{"formula": "MgCsH3", "sg": "#166", "case": "sodium on the magnesium site (site 1 of 2), x_Na = 8.33%", "xc": "DD-r²SCANH", "remark": "doubtful", "net spin magnetic moment per cell [μ_B]": 1}
{"formula": "ReZnBa2O6", "sg": "#225", "case": "lead on the barium site, 1 out of 8", "xc": "PBEsol", "net spin magnetic moment per cell [μ_B]": 4, "highest spin moment of any atom [μ_B]": 0.488}
{"formula": "galena (lead sulfide)", "sg": "#225", "case": "iridium on the lead site, x_Ir = 6.25%", "xc": "HSE06", "remark": "doubtful", "net spin magnetic moment per cell [μ_B]": 1, "highest spin moment of any atom [μ_B]": 0.313}
{"formula": "Sn7Ru3", "sg": "#229", "case": "iron on the tin site (7-fold site), 1 out of 28", "xc": "r²SCAN+rVV10", "remark": "doubtful: the moment doesn't fit the electron count, so bands are partly filled on this k-mesh", "net spin magnetic moment per cell [μ_B]": 3.75, "highest spin moment of any atom [μ_B]": 3.355}